Calculated properties

With PBEsol, we obtain for Al<sub>2</sub>GaInO<sub>6</sub> (R3) an average electron effective mass of 0.28 m₀.

Calculations on triclinic H<sub>2</sub>ZnSO<sub>5</sub> (P-1, no. 2) (biaxially strained by -2.4% in the (100) plane) with PBEsol yield an average electron effective mass of 0.48 m₀.